PtNi3Si4 in Pm (at 2.5 GPa) was studied in GGA-PBE, where its longest Pt–neighbour distance in the first coordination sphere equals 2.777 Å and its relative change in volume ΔV/V0 equals -1.437 %.
IrPt3Ge2Si2 in Pm (+2% biaxial strain in the (001) plane) was studied in GGA-PBE, where its longest Pt–neighbour distance in the first coordination sphere equals 3.156 Å and its lattice strain perpendicular to the (001) planes equals -1.923 %.
Pt₃ZrSe₈ in No. 12 (-3% uniaxial strain along [001]) was studied in PBE+D3(BJ), where its longest Pt–neighbour distance in the first coordination sphere equals 2.594 Å and its mean strain normal to the load axis equals 1.271 %.
Within DFT-LDA, Sn₄Pt in No. 68 is found to have a longest Pt–neighbour distance in the first coordination sphere of 2.778 Å.
Within r²SCAN, Pt5Se4 in P21/c (-1.5% biaxial strain in the (001) plane) is found to have a longest Pt–neighbour distance in the first coordination sphere of 2.692 Å and a lattice strain perpendicular to the (001) planes of 1.502 %.
Within GGA-PBEsol, BiGaPt₂ in No. 59 (-2% biaxial strain in the (001) plane) is found to have a longest Pt–neighbour distance in the first coordination sphere of 2.959 Å and a lattice strain perpendicular to the (001) planes of 3.368 %.
ordered PtGe₀.₅Si₀.₅ in No. 6 (at 2 GPa) was studied in GGA-PBEsol, where its longest Pt–neighbour distance in the first coordination sphere equals 3.043 Å and its relative change in volume ΔV/V0 equals -1.089 %.
Within GGA-PBE, Ni₃PtGe₂Si₂ in No. 6 (+1% biaxial strain in the (100) plane) is found to have a longest Pt–neighbour distance in the first coordination sphere of 2.888 Å and a lattice strain perpendicular to the (100) planes of -0.944 %.
NiPtIr₂Si₄ in No. 6 (+1.2% biaxial strain in the (100) plane) was studied in GGA-PBEsol, where its longest Pt–neighbour distance in the first coordination sphere equals 3.012 Å and its lattice strain perpendicular to the (100) planes equals -0.737 %.
Within r²SCAN, Cu₅Pt in No. 65 (+2% uniaxial strain along [001]) is found to have a longest Pt–neighbour distance in the first coordination sphere of 2.625 Å and a mean strain normal to the load axis of -0.778 %.
Within PBE+D3(BJ), PtZrS₄ in No. 10 (-4.5% uniaxial strain along [010]) is found to have a longest Pt–neighbour distance in the first coordination sphere of 2.446 Å and a mean strain normal to the load axis of 1.361 %.
Within r²SCAN, AgPtTa₃W₃ in No. 47 is found to have a longest Pt–neighbour distance in the first coordination sphere of 3.433 Å.
PbHgPt₁₀Si₂ in No. 47 (-1.5% biaxial strain in the (100) plane) was studied in GGA-PBEsol, where its longest Pt–neighbour distance in the first coordination sphere equals 2.926 Å and its lattice strain perpendicular to the (100) planes equals 1.958 %.
NiPtFe₂ in No. 47 (-1.6% biaxial strain in the (010) plane) was studied in GGA-PBEsol, where its longest Pt–neighbour distance in the first coordination sphere equals 2.613 Å and its lattice strain perpendicular to the (010) planes equals 1.676 %.
PdPtGeSi in Pm (at 7.5 GPa) was studied in GGA-PBE, where its longest Pt–neighbour distance in the first coordination sphere equals 3.048 Å and its relative change in volume ΔV/V0 equals -4.548 %.
Within GGA-PBE, Al₄Cu₂NiPt in No. 25 is found to have a longest Pt–neighbour distance in the first coordination sphere of 3.089 Å.
PtPdGe in No. 6 (-0.8% biaxial strain in the (010) plane) was studied in GGA-PBE, where its longest Pt–neighbour distance in the first coordination sphere equals 2.997 Å and its lattice strain perpendicular to the (010) planes equals 1.459 %.
HfPtSe2Te2 in P2/m (at 6 GPa) was studied in r²SCAN, where its longest Pt–neighbour distance in the first coordination sphere equals 2.759 Å and its relative change in volume ΔV/V0 equals -14.20 %.
Pt₂SnTiS₈ in No. 12 (+1.2% biaxial strain in the (001) plane) was studied in GGA-PBE, where its longest Pt–neighbour distance in the first coordination sphere equals 2.426 Å and its lattice strain perpendicular to the (001) planes equals -0.589 %.
ordered PtIn₁.₅Al₀.₅ in No. 65 (-4.5% biaxial strain in the (001) plane) was studied in GGA-PBEsol, where its longest Pt–neighbour distance in the first coordination sphere equals 2.751 Å and its lattice strain perpendicular to the (001) planes equals 4.636 %.
Within GGA-PBE, PtNiGe2 in Pmc21 (+2% uniaxial strain along [001]) is found to have a longest Pt–neighbour distance in the first coordination sphere of 2.964 Å and a mean strain normal to the load axis of -0.788 %.
Within PBE+D3(BJ), PtTiTe₄ in No. 10 (at 6 GPa) is found to have a longest Pt–neighbour distance in the first coordination sphere of 2.743 Å and a relative change in volume ΔV/V0 of -8.745 %.
Within GGA-PBE, Pt₆Co₅Fe in No. 65 (+1.5% biaxial strain in the (001) plane) is found to have a longest Pt–neighbour distance in the first coordination sphere of 2.753 Å and a lattice strain perpendicular to the (001) planes of -0.853 %.
Within GGA-PBE, NiPtCo₂Fe₂ in No. 38 (+1% biaxial strain in the (001) plane) is found to have a longest Pt–neighbour distance in the first coordination sphere of 2.986 Å and a lattice strain perpendicular to the (001) planes of -1.528 %.
PtPdSnSi in Pmc21 (-1.5% biaxial strain in the (010) plane) was studied in GGA-PBEsol, where its longest Pt–neighbour distance in the first coordination sphere equals 2.958 Å and its lattice strain perpendicular to the (010) planes equals 1.841 %.
NiPtCoMn in No. 47 was studied in GGA-PBEsol, where its longest Pt–neighbour distance in the first coordination sphere equals 2.579 Å.
Within DFT-LDA, Ni₂PtTiSi₄ in No. 6 (at 10 GPa) is found to have a longest Pt–neighbour distance in the first coordination sphere of 2.952 Å and a relative change in volume ΔV/V0 of -5.773 %.
Within GGA-PBEsol, Pt₆Mo₂W in No. 12 (-1.6% uniaxial strain along [001]) is found to have a longest Pt–neighbour distance in the first coordination sphere of 2.802 Å and a mean strain normal to the load axis of 0.422 %.
PtNi3Ge4 in Cmmm (at 4 GPa) was studied in GGA-PBEsol, where its longest Pt–neighbour distance in the first coordination sphere equals 3.051 Å and its relative change in volume ΔV/V0 equals -2.400 %.
SnPtS2Se2 in Pm (+4.5% biaxial strain in the (001) plane) was studied in PBE+D3(BJ), where its longest Pt–neighbour distance in the first coordination sphere equals 2.541 Å and its lattice strain perpendicular to the (001) planes equals -7.931 %.
Within GGA-PBEsol, Ni₂PtFe in No. 51 (+1.5% biaxial strain in the (100) plane) is found to have a longest Pt–neighbour distance in the first coordination sphere of 2.635 Å and a lattice strain perpendicular to the (100) planes of -1.042 %.
Ni₈PtFe₃ in No. 47 (+3% biaxial strain in the (001) plane) was studied in GGA-PBEsol, where its longest Pt–neighbour distance in the first coordination sphere equals 2.581 Å and its lattice strain perpendicular to the (001) planes equals -3.632 %.